Formula; System; Method; Result
chalcopyrite LISe; -; r²SCAN; volume 26 Å³ per atom
awaruite (Ni3Fe); (111)-oriented surface, 4.0-Å-thick slab; PBEsol; "density of states within about 0.2 eV of the Fermi level 1.125 states/eV per atom; spin polarisation near the Fermi level -73.06 %; largest spin moment on one atom 2.823 μB"